DFT results

Experimentally, Si3N4 (amorphous) has an electron mass of 0.5 m_e (film, approximate value). When alpha-trisilicon tetranitride (under +4.5% shear between [1-100] and [0001]) is calculated with GFN1-xTB (tight binding), the m_e* is 0.88 m₀.
When unstrained Ga0.5In0.5P (alloy, F-43m) is measured, the band gap is 1.9 eV (298 K, direct, random alloy (disordered Ga/In)). We ran PBE on InGaP2 (P3m1, #156) (uniaxial strain ∥ [0001]: -1%) and found that its calculated smallest direct gap is 0.730 eV.
We ran PET-OMAD-S (machine-learned potential) on Rb3BrI2 (P4/mmm) and found that its lowest zone-centre optic mode frequency (negative when imaginary) is 27.25 1/cm.
We ran SevenNet-0 (machine-learned potential) on KP2 (Fd-3m, #227) and found that its formation enthalpy is 0.05 eV atom⁻¹.
When Ba2ZrTiO6 (P4/mmm, #123) (under an applied pressure of 16 GPa) is calculated with HSE06, the calculated smallest direct gap is 3.602 eV.
When PF5 (phosphorus(V) fluoride) (I4/m, #87) is calculated with LDA, the calculated E_gap is 5.82 eV.
When Pd3NiGe2Si2 (Pm, #6) (ε_biax = +2% in the (001) plane, all other strains zero) is calculated with PBE, the D(E) averaged from about 0.2 eV below to about 0.2 eV above E_F is 0.266 states/eV per atom, the strain energy is 10.69 meV per atom and the average in-plane normal stress (+ tensile, − compressive) is 5.297 GPa.
We ran PBEsol on SrAu2As2 (P4/nmm, #129) and found that its formation enthalpy is -0.53 eV atom⁻¹.